First-principles data

Formula, System, Functional, Remark, Result
amorphous InGaZnO₄, "Ga atom (bonded to 5 O; to 4 O without the defect; 3.14 Å from the defect) at an O vacancy (charge +2; the missing O was bonded to 2 In and 2 Zn; nearest metals Zn at 2.0 Å, In at 2.2 Å, In at 2.5 Å, Zn at 2.6 Å and Ga at 3.1 Å)", LAK on r²SCAN geometries, such values missed their lab check; a learned potential made the glass; includes a lasting rearrangement of the glass, ⁷¹Ga C_Q 13.6 MHz
(101) surface of α-cristobalite SiO₂ with 4.9 NH₂ groups per nm², "band of the N-H stretch of NH bonded to Hf and Si (one mode per cell) at the reacting site after the step N-H* + HfCl4 → N-HfCl3* + HCl, 1.6 nm² cell", HSE06-D3(BJ), one of several forms of this termination; the product may have lower forms, average bond length for the stretching mode 1.023 Å